Computed values

formula, case, theory, remark, result
gas-phase reaction GaH2(NEtMe) → GaH2 + NEtMe, -, PBE0-D3(BJ), not checked against measurements, reaction enthalpy for bond cleavage at 298 K 320.9 kJ/mol; ΔS_rxn at 298 K and 1 bar 175 J/(mol K)
short-circuited Pt(001)/BaTiO3(001)/Pt(001) capacitor with a tetragonal P4mm film, "21 cation planes thick, ending in BaO, fcc Pt strained to fit the film, abrupt single-domain model, at the interface that the polarization points toward", r2SCAN+rVV10, not checked against measurements, interlayer spacing between the last cation layer of the film and the first electrode layer 3.12 Å; intralayer buckling of the electrode's 1st layer 0.04 Å; Bader charge per unit area of the electrode half nearer the interface -1.75 e/nm²; mean Bader charge on the outermost oxygen atoms of the film -1.23 e; maximum protrusion of film oxygen beyond the film's outermost cations -0.17 Å
"MoO2Cl2(ads) on a-InGaZnO4, OH site density 6.9 /nm²", "coverage 0.86 × 10¹⁴ cm⁻², molecular state", RPBE-D3//r2SCAN+rVV10, "not checked against measurements; partly dissociated, with a bond stretched by over 18%; one small patch, and a learned potential made the glass; the surface is metastable, as it has a lower form; at best metastable, as a reacted form is lower in r2SCAN+rVV10; a bond of the surface opens", "adsorption energy, defined as E(adsorbate/surface) − E(surface) − E(free adsorbate) -1.11 eV"
clean (110) facet of rutile-structured TiO2, "top Ti atom (originally bonded to 5 O) carrying 4 HCOO (the surface has 4 H on its O atoms), 1.15 nm^2 surface supercell", r2SCAN+rVV10, a state may be metastable; sensitive to the slab's thickness, "atomic charge of Ti from Bader analysis 2.34 e; summed ligand Bader charge -2.63 e; outward atomic displacement of Ti 3.09 Å; shortest bond distance from the Ti atom to the surface 1.74 Å; Nb(Ti–surface), remaining 1"
ligand-exchange pathway from MoF6 + Al(CH3)2Cl to MoClF5 + Al(CH3)2F in the gas phase, -, transition-state theory with Eckart tunneling on ωB97M-V//ωB97X-D3(BJ), not checked against measurements, "log₁₀ reaction probability per collision (100 °C, high-pressure limit) -7.5; log₁₀ reaction probability per collision (200 °C, high-pressure limit) -7.0; log₁₀ reaction probability per collision (300 °C, high-pressure limit) -6.7; log₁₀ reaction probability per collision (400 °C, high-pressure limit) -6.5"
amorphous Al2O3 with 7.2×10¹⁴ OH/cm², "H2 adsorbed on a full inhibitor layer of bis(dimethylamino)dimethylsilane (bound by SiMe2(NMe2)2 + H* → SiC4H12N* + C2H7N; 1.8 per nm²), 1.11 nm² surface unit cell, gas-phase pressure of 10 Pa", transition-state theory on optB88-vdW//r2SCAN+rVV10, r2SCAN+rVV10 missed its lab check on layers' densities and losses; one patch of a glass that a learned potential made; the slab has a lower form, "log10 θeq of the intact molecule at 250 °C, neglecting reactions -8.8"
a-Si3N4 with 4.3 NH2/nm² and 4.3 NH/nm², "pinacolborane adsorbed, simulation cell cross-section 1.16 nm²", transition-state theory on ωB97M-V//r2SCAN+rVV10, not checked against measurements; one patch of a glass that a learned potential made; the slab has a lower form, activation energy for molecular desorption from the Arrhenius equation at 250 °C 0.88 eV; base-10 logarithm of the rate constant for desorption of the intact molecule in s⁻¹ at 150 °C 7.8; base-10 logarithm of the rate constant for desorption of the intact molecule in s⁻¹ at 250 °C 9.9; base-10 logarithm of the rate constant for desorption of the intact molecule in s⁻¹ at 350 °C 11.2; base-10 logarithm of the rate constant for desorption of the intact molecule in s⁻¹ at 450 °C 12.2
oxygen vacancy in amorphous In–Ga–Zn–O (In:Ga:Zn = 10:1:1), -, DD-PBE0, a learned potential made the glass; not checked against measurements; only 11 of 28 sites gave a value; in r2SCAN it would probably ionise first at most sites; a larger cell would probably lower r2SCAN's barrier at most sites, "standard deviation across sites of the minimum activation energy for a single vacancy jump, in the 0 charge state 0.70 eV"
gaseous Ti(tBu)Cl3, name: (tert-butyl)trichlorotitanium, binary-encounter-Bethe (BEB) theory on Hartree-Fock orbitals with an ωB97M-V threshold, not checked against measurements; Hartree-Fock's electronic state may differ from DFT's, maximum total electron-impact ionization cross section 22.0 Å²; position of the maximum in the electron ionisation cross-section 75 eV
the aqueous reaction H3PO4 + Ga(OH)2(SbH2)(H2O) → P(O)(OH)2(OGa(OH)2(H2O)) + SbH3, "undissociated molecules at 1 mol/L in pure water, no explicit solvent", ωB97M-V/SMD//B3LYP-D4, checked against only a few measurements, ΔG_rxn at 25 °C -35.5 kJ/mol; electronic energy difference ΔEel (products minus reactants) -39.2 kJ/mol
superlattice intrinsic stacking fault on (1 1 1) with displacement vector 1/3[-1 -1 2] in L12 Al3Sc, -, DFT-r2SCAN, not checked against measurements, stacking fault energy 0.223 J/m²
4-layer stack of InSe in AbbA BccB CbbC AccA stacking, "stacking notation starts at the bottom, capitals mark anions", r2SCAN+rVV10, not checked against measurements, "layer-layer binding energy per vdW interface 14.87 meV Å⁻²; out-of-plane potential difference (top minus bottom, in vacuum) 0.0 mV; out-of-plane polarization P_2D (positive upward) 0.000 pC/m"
SrTiO3 perovskite (2 La_Sr + 1 Sr vacancy per 4 f.u.), "lowest arrangement found, stress-free, space group Amm2, pseudocubic axes a ≤ b ≤ c", DFT-PBEsol, not checked against measurements; omits the quantum motion that keeps real SrTiO3 non-polar; includes local shifts around the defects, mean Ti polar displacement ⟨ua⟩ 0.000 Å; average Ti polar off-centering along b 0.054 Å; average polar displacement of Ti along c 0.000 Å
amorphous SiO2 on β-Ga2O3(-201), Si atom (bonded to 4 O at 1.60 to 1.63 Å; 6.0 Å into the amorphous SiO2 from the interface) in a stack, HSE06 ΔSCF, atoms' shifts narrowly missed their lab check; one small model of the interface; the frozen core made Si's shifts 12% too large in test molecules, ΔBE(Si 2p) vs. the amorphous SiO2 interior mean -0.12 eV
gas-phase ion-pair formation e⁻ + Ga(MeCp)Me2 → GaMe2⁺ + MeCp⁻ + e⁻, -, r2SCAN-D4//ωB97X-D3(BJ), not checked against measurements, thermochemical onset at 0 K 7.25 eV
densified amorphous SiO2, one CH4 molecule, r2SCAN on r2SCAN+rVV10 geometries, not checked against measurements; the glass is a bond-switching model, "solution energy E_sol at the lowest-energy site (gas-phase reference, negative = bound, median over 5 simulation cells) 0.36 eV"
polar orthorhombic Hf0.5Zr0.5O2 (space group 29) with cation-site Ca at 3.12% and compensating O vacancies on 1.56% of the O sublattice, "lattice-matched to the polar phase's (001) plane under -3% biaxial strain, own minimum-energy orientation, cation disorder from a single Zr16Hf15CaO63 SQS", DFT-r2SCAN, not checked against measurements, smallest pseudocubic lattice constant 4.904 Å; intermediate pseudocubic lattice constant 5.111 Å; maximum pseudocubic lattice parameter 5.329 Å
an interstitial O2 molecule in amorphous In-Ga-Zn oxide (In:Ga:Zn = 1:2:1), "mean over sites beside voids, Fermi level at the conduction band minimum, against O2 gas", DD-PBE0, "a learned potential made the glass; not checked against measurements, and a related check on crystals missed; without dispersion", formation energy at charge 0 0.89 eV; formation energy at charge -1 -0.38 eV; formation energy at charge -2 -1.34 eV
elementary step CpH* → (Cp)* + H* over Mo(110), -, harmonic transition-state theory on RPBE//rev-vdW-DF2, -, "lg(k_fwd/s⁻¹) at 200 °C 11.3; lg(k_fwd/s⁻¹) at 300 °C 11.7; lg(k_fwd/s⁻¹) at 400 °C 11.9; lg(k_rev/s⁻¹) at 300 °C, site-normalised, unit coverages 5.0; reactive sticking coefficient at 300 °C (log10) 0.0"
the gas-phase reaction CH3CH(CH3)CH3 → CH3C(CH3)CH3 + H, -, CCSD(T)//PBE0-D3(BJ), not checked against measurements, "heat of reaction, ΔH, at 298 K 405.4 kJ/mol"
Al-terminated θ-CuAl2(110) / CsCl-type RhAl(110) junction, "bottom layer named first, 5:8 surface-cell coincidence, residual strain ≤ 0.4%, close-packed rows at 22° to those of the preceding crystal", DFT-PBEsol, the same calculation in r2SCAN missed its lab check; an idealized interface, work of adhesion of RhAl on CuAl2 2.51 J m⁻²
Si-Si bond-breaking attack of OH⁻(aq) on the SiH2F-SiH3 cluster model of silicon, "associative pathway, 3 additional explicit waters, etchant concentration 1 mol/L", ωB97M-V/C-PCM//B3LYP-D4, "this method missed its lab check; the change with temperature is unreliable; rough, as its top isn't a saddle", "log₁₀(k_TST/s⁻¹) per bond (80 °C, [etchant] = 1 M) 5.8"
Al adatom on a CsCl-type NiAl(211) surface terminated by both Al and Ni atoms, bulk-truncated surface, RPBE, the same calculation in r2SCAN missed its lab check on pure metals' adatoms, "migration energy Em for motion along [01-1] 1.11 eV; diffusion activation energy parallel to [01-1], including the defect formation energy, for the stoichiometric crystal at 300 °C 1.45 eV; migration energy barrier transverse to [01-1] 0.73 eV; diffusion activation energy Q = E_f + Em across [01-1], stoichiometric crystal at 300 °C 1.07 eV"
Ta monomer at an A step (square microfacet) on Ru(0001), -, r2SCAN+rVV10, the slab's magnetism may be an artefact, adatom energy at the step bottom relative to the terrace -1.304 eV